Simulation summary

| Compound | Case | Method | Remark | log10 of the reverse rate constant in s⁻¹ at 250 °C |
|---|---|---|---|---|
| clean (100) surface of TiN | reaction Ru(tmm)(CO)3 → Ru(tmm)(CO)2* + CO* (Ru(tmm)(CO)3 = tricarbonyl(trimethylenemethane)ruthenium) at a full inhibitor layer of CF3COOH (bound by CF3COOH → C2O2F3* + ½ H2; 5.6 per nm²), less one molecule per cell,, 1.78 nm² slab cell, gas phase at 10 Pa | transition-state theory on optB88-vdW//r2SCAN+rVV10 | not checked against measurements; from a constrained structure, not a true saddle; with estimated vibrations | 10.9 |
| W(110) (clean surface) | reaction HfCp(NMe2)3 → C11H22HfN3* + H* (by C-H scission; HfCp(NMe2)3 = (cyclopentadienyl)tris(dimethylamido)hafnium) at a full inhibitor layer of trimethylamine (bound by NMe3 → C3H8N* + ½ H2; 3.4 per nm²), 1.48 nm² slab cell, gas phase at 10 Pa | transition-state theory on rev-vdW-DF2//r2SCAN+rVV10 | not checked against measurements; a product has no bond to the surface, and might desorb; the inhibitors move aside, over an unknown barrier; with estimated vibrations | 9.8 |